Si, C_Si-S_Si pair, charge +1, spin 1/2, about C3v symmetry, nucleus: Si with 4 Si at 2.34 to 2.41 Å, 3.75 Å from the atom with the most spin, mean of 6 alike by DD-PBE0 on HSE06 geometries (remark: sensitive to the k-mesh; the isotropic part lacks core polarization) => ²⁹Si isotropic hf coupling (A_xx + A_yy + A_zz)/3 -9.36 MHz, silicon-29 dipolar hyperfine coupling constant (A∥ − A_iso)/2 -1.51 MHz